Computed values

Formula & Symmetry & System & Method & Remark & Result & measured \\
\hline
C2Cd6PtRu & P4/mmm & - & PBEsol & - & crystallographic density Dx 9.687 g/cm3; mean NN distance 2.380 Å; a-axis lattice constant 4.390 Å; c 8.848 Å; Cd-site bond length averaged over the 2 nearest neighbours 2.201 Å & - \\
TaMo3S7Te & Cm & -1% biaxial strain in the (100) plane & vdW-DF-cx & - & calculated VBM–CBM gap 0.00 eV & - \\
GeSeSnTe & Pmc21 & ε_biax = +2% in the (100) plane & r2SCAN+rVV10 & - & orientationally averaged effective hole mass (harmonic average) 0.339 m0; E(ε) − E(0) 2.535 meV atom⁻¹; average in-plane stress (tensile positive) 0.769 GPa & - \\
GeW & P213 & - & PBEsol & - & density of electronic states g(E) within roughly 0.2 eV on either side of the Fermi level 0.617 states/eV per atom & - \\
C3Si5 & P-43m & - & PBEsol+D3 & - & frequency of the lowest Γ-point optical mode (negative values denote imaginary frequencies) 238.8 cm-1 & - \\
GaInSSe & - & freestanding sheet, uniaxial strain of +4.8% in the sheet plane, transverse to the shortest primitive vector & r2SCAN & doubtful & VBM depth below vacuum 6.34 eV & - \\
SSeSn2 & Amm2 & -1.5% (001) biaxial strain, out-of-plane dimension fixed & rev-vdW-DF2 & doubtful: the gap is so narrow that the bands may be crossed or inverted & calculated VBM–CBM gap 0.09 eV & - \\
MoO4W & P-421m & - & PBE & - & density of electronic states g(E) within roughly 0.4 eV on either side of the Fermi level 0.277 states/eV per atom & - \\
In2N4ScY & R-3m & ordered R-3m structure with 33% unlike-atom pairs & LDA & doubtful: it includes the strain energy of another functional's geometry & relative energy E_rel (reference: R3m ordering) 0.337 meV atom⁻¹ & - \\
Ag2AlCo & P3m1 & at 5 GPa & LDA (VWN) & - & density of electronic states g(E) within roughly 0.2 eV on either side of the Fermi level 0.644 states/eV per atom; average band velocity magnitude at EF 4.004 10⁵ m/s & - \\
Cl4Fe3Ga3N4 & Imm2 & ε_biax = +1.6% in the (001) plane & MACE-MPA-0 (machine-learned potential) & - & E(ε) − E(0) 2.907 meV atom⁻¹; average in-plane stress (tensile positive) 1.840 GPa & - \\
Al6CoNi3 & P3m1 & - & PBEsol & - & crystallographic density Dx 4.906 g/cm3; mean NN distance 2.410 Å; a-axis lattice constant 3.988 Å; c 9.751 Å; Ni-site bond length averaged over the 11 nearest neighbours 2.527 Å & - \\
GaIn3Sb4 & P-43m & - & PBE & - & bulk modulus B0 38 GPa & - \\
hexagonal SZn & - & - & AM05 & - & calculated minimum vertical band gap 2.184 eV & band gap 3.91 eV (2H, 2 K, gap at Gamma) \\
LuSSeTl & R3m & - & revPBE & - & orientationally averaged effective hole mass (harmonic average) 0.304 m0 & - \\
MgPb2S6Zn3 & P4/mmm & - & PBE & doubtful & density of electronic states g(E) within roughly 0.4 eV on either side of the Fermi level 0.189 states/eV per atom & - \\
geikielite (MgO3Ti) & R-3 & [11-20] axis strained uniaxially by -2% & PBEsol & - & a-axis lattice constant 5.057 Å; c 13.91 Å; crystallographic density Dx 3.943 g/cm3; mean NN distance 1.892 Å; shortest Mg–X distance (X in the first shell) 2.027 Å; first-shell Mg bond distance (max.) 2.170 Å & unstrained MgO3Ti (geikielite, R-3): density 4.05 g/cm³ (natural mineral, specific gravity); unstrained MgO3Ti (ilmenite, R-3): a = 5.053, c = 13.89 Å (powder) \\
Cl2Zn & R-3m & - & HSEsol & - & calculated VBM–CBM gap 5.33 eV & - \\
CuGe2O6Sn3 & P4mm & - & rev-vdW-DF2 & doubtful & density of electronic states g(E) within roughly 0.4 eV on either side of the Fermi level 0.138 states/eV per atom; spin polarisation in the vicinity of the Fermi level -3.79 % & - \\
EuN2Sn & P3m1 & ε_biax = +1.6% in the (0001) plane & PBE & - & cell volume per atom 18.6 Å^3/atom & - \\
AuCs2GaI6 & P4/mmm & - & PBE & - & cell volume per atom 40.7 Å^3/atom & - \\
Be2EuSm4Zn3 & P4/mmm & - & PBE+U & - & cell volume per atom 23.6 Å^3/atom & - \\
antifluorite Na2O & - & [111] axis strained uniaxially by +1.2% & PET-OMat-S+D3(BJ) (machine-learned potential) & - & E(ε) − E(0) 0.402 meV atom⁻¹; uniaxial stress (+ tensile, − compressive) 0.786 GPa & - \\
Nb2MnB2 & P4/mbm & spins alternating (100) planes & PBE & - & density of electronic states g(E) within roughly 0.2 eV on either side of the Fermi level 0.544 states/eV per atom; maximum site-projected spin moment 0.514 μB & - \\
GeRb2Se3 & C2/m & [001] axis strained uniaxially by -1.6% & PBE0@PBE & - & calculated minimum vertical band gap 3.242 eV & - \\
CuCo2S4 & Fd-3m & at 10 GPa & PBEsol & without LO-TO splitting & highest optical phonon frequency at Γ 459 cm-1 & - \\
WP & Pnma & on the lattice of FeP & PBEsol & - & mean NN distance 2.278 Å; W-site bond length averaged over the 6 nearest neighbours 2.300 Å & - \\
AgMn6N2Zn & P4/mmm & - & SCAN & doubtful: it includes the strain energy of another functional's geometry & formation energy per atom -0.13 eV/atom & - \\
BaO6PbSn2 & Pm & constrained to the BaPbTi2O6 lattice & PBE & - & calculated minimum vertical band gap 2.195 eV & - \\
MgO4SnZn2 & C2/m & - & HSE06@PBE & - & calculated VBM–CBM gap 1.71 eV & - \\
MoSe4Ta & P-6m2 & - & PBE+D3(BJ) & - & a-axis lattice constant 3.352 Å; c 12.66 Å; crystallographic density Dx 7.990 g/cm3; mean NN distance 2.560 Å; shortest Se–X distance (X in the first shell) 2.541 Å; first-shell Se bond distance (max.) 2.580 Å & - \\
MoP & P63/mmc & [1-100] axis strained uniaxially by +3% & r2SCAN & doubtful & N(EF) 0.454 states/eV per atom & - \\